DFT results

The reaction N-H* + MoCp2H2 → N-MoH(C5H5)2* + H2 (MoCp2H2 = bis(cyclopentadienyl)dihydridomolybdenum) on a-Si$_{3}$N$_{4}$ slab terminated by NH$_{2}$ (4.3 nm⁻²) and NH (4.3 nm⁻²) (10 Pa gas pressure, 1.16 nm² cell) was studied in transition-state theory on ωB97M-V//r2SCAN+rVV10 (remark: r2SCAN+rVV10 missed its lab check on sticking probabilities; its edge-sharing tetrahedra may be unusually reactive; one patch of a glass that a learned potential made; the slab has a lower form; with estimated vibrations), where its log10 of the rate constant of the reaction from the adsorbed state in s⁻¹ (250 °C) equals -15.8.
The reaction [C4H7O]* + Ru(EtCp)(dmpd) → dmpd* + [C4H7O]Ru(EtCp)* (Ru(EtCp)(dmpd) = (2,4-dimethylpentadienyl)(ethylcyclopentadienyl)ruthenium) at a full inhibitor layer of butanal (bound by butanal → C4H7O* + ½ H2; 3.8 per nm²) on clean ruthenium (0001) surface (10 Pa gas pressure, 1.57 nm² cell) was studied in transition-state theory on rev-vdW-DF2//r2SCAN+rVV10 (remark: not checked against measurements; from a constrained structure, not a true saddle; with estimated vibrations), where its log10 of the rate constant of the reaction from the adsorbed state in s⁻¹ (250 °C) equals -36.4.
The reaction [C4H12NSi]* + Ru(cymene)(chd) → [C4H12NSi]Ru(cymene)* + chd (Ru(cymene)(chd) = (1,3-cyclohexadiene)(p-cymene)ruthenium) at a full inhibitor layer of bis(dimethylamino)dimethylsilane (bound by SiMe2(NMe2)2 + H* → SiC4H12N* + C2H7N; 0.7 per nm²) on methylated amorphous SiO2 (a model of SiOCH), with 2.8 Si-CH3 and 1.4 OH per nm² (1.45 nm² cell, gas at 10 Pa) was studied in transition-state theory on optB88-vdW//r2SCAN+rVV10 (remark: not checked against measurements; from a constrained structure, not a true saddle; one patch of a glass that a learned potential made; the products lie above the transition state; the slab may have a lower form; the top may be a constrained point on the way into the layer; with estimated vibrations), where its log10 of the rate constant of the reaction from the adsorbed state in s⁻¹ (250 °C) equals -10.6.
The reaction Hf(MeCp)2Me2 → Hf(MeCp)2Me* + Me* (Hf(MeCp)2Me2 = dimethylbis(methylcyclopentadienyl)hafnium) on hydroxylated m-ZrO$_{2}$($\bar{1}$11) surface (4.5 bridging OH/nm²) (10 Pa gas pressure, 1.33 nm² cell) was studied in transition-state theory on rev-vdW-DF2//r2SCAN+rVV10 (remark: this method missed its lab check on sticking probabilities; with estimated vibrations), where its log10 of the rate constant of the reaction from the adsorbed state in s⁻¹ (250 °C) equals 5.6.
Within transition-state theory on optB88-vdW//r2SCAN+rVV10, the reaction AlMe3 → AlMe2* + Me* (AlMe3 = trimethylaluminium) at a full inhibitor layer of acetic acid (bound by AcOH + OH* → C2H3O2* + H2O; 5.4 per nm²), less one molecule per cell, on amorphous Al$_{2}$O$_{3}$ surface with an OH density of 7.2 nm⁻² (10 Pa gas pressure, 1.11 nm² cell) (remark: not checked against measurements; from a constrained structure, not a true saddle; one patch of a glass that a learned potential made; the reference layer relaxed to a lower form; the slab has a lower form; with estimated vibrations) is found to have a log10 of the rate constant of the reaction from the adsorbed state in s⁻¹ (250 °C) of -10.4.
Within transition-state theory on ωB97M-V//r2SCAN+rVV10, the reaction C3H9Si* + H2O → C3H10OSi + H* at a full inhibitor layer of methoxytrimethylsilane (bound by SiMe3(OMe) + H* → SiC3H9* + CH4O; 2.5 per nm²) on amorphous HfO$_{2}$ surface with an OH density of 6.7 nm⁻² (10 Pa gas pressure, 1.19 nm² cell) (remark: r2SCAN+rVV10 missed its lab check on layers' densities and losses; one patch of a glass that a learned potential made; with estimated vibrations) is found to have a log10 of the rate constant of the reaction from the adsorbed state in s⁻¹ (250 °C) of -8.1.
The reaction Ru(tmm)(CO)3 → Ru(tmm)(CO)2* + CO* (Ru(tmm)(CO)3 = tricarbonyl(trimethylenemethane)ruthenium) at a full inhibitor layer of pyridine (bound by pyridine → C5H4N* + ½ H2; 4.7 per nm²), less one molecule per cell, on clean tungsten (110) surface (10 Pa gas pressure, 1.48 nm² cell) was studied in transition-state theory on optB88-vdW//r2SCAN+rVV10 (remark: not checked against measurements; from a constrained structure, not a true saddle; with estimated vibrations), where its log10 of the rate constant of the reaction from the adsorbed state in s⁻¹ (250 °C) equals -8.2.
The reaction O-H* + HfCp2Cl2 → O-Hf(C5H5)Cl2* + CpH (HfCp2Cl2 = dichlorobis(cyclopentadienyl)hafnium) on native oxide of molybdenum, modeled as amorphous MoO$_{3}$ with 4.1 OH per nm² (10 Pa gas pressure, 1.46 nm² cell) was studied in transition-state theory on optB88-vdW//r2SCAN+rVV10 (remark: r2SCAN+rVV10 missed its lab check on sticking probabilities; an upper limit; from a constrained structure, not a true saddle; one patch of a glass that a learned potential made; with estimated vibrations), where its log10 of the rate constant of the reaction from the adsorbed state in s⁻¹ (250 °C) equals 3.4.